DFT results

| crystal | system | theory | remark | Nd solution energy with hexagonal Nd₂O₃ as source and monoclinic HfO₂ as sink [eV per Nd] | magnitude of the doping-induced change in the vacuum-level step [eV] |
|---|---|---|---|---|---|
| freestanding (1̄11)-oriented monoclinic Hf₀.₅Zr₀.₅O₂ (P21/c) thin film with a thickness of 6 cation layers | Hf and Zr in alternate planes, bare, doped with 2 Nd for Hf and 1 O vacancy per 44 Å² cell, dopants in the middle layers | r²SCAN on r²SCAN+rVV10 geometries | not checked against measurements | 0.858 | 0.36 |